harmonic transition-state theory on rev-vdW-DF2 run on reaction Mo(N(CH3)2)* + H* → Mo* + HN(CH3)2* on Mo(321) (remark: this method missed its lab check on barriers; the saddle is only one stage's, and another may be higher; the barrier may be too low, as DFT didn't follow the whole path; DFT didn't follow the whole path) finished: log10 of the forward rate constant in site⁻¹ s⁻¹ at 200 °C and unit coverages = -4.3, log10 of the forward rate constant in site⁻¹ s⁻¹ at 300 °C and unit coverages = -1.2, log10 of the forward rate constant in site⁻¹ s⁻¹ at 400 °C and unit coverages = 0.9, common logarithm of the rate constant of the back reaction in s⁻¹ per site, at 300 °C and unit coverages = 7.1